Crystal  Case  Functional  Remark  Transition level below conduction band (+1/-1) [eV]  Transition level below conduction band (+1/-1, after any downhill hop at each charge) [eV]
H_O in a-InZnO (In:Zn = 1:5)  mean over 5 sites with 1 In + 3 Zn around the site  HSE  a learned potential made the glass; not checked against measurements; the RPA puts such levels lower in energy; leaves out sites that trap nothing; some of its traps are shallow in r2SCAN, and may ionise in a larger cell  -0.60  -0.66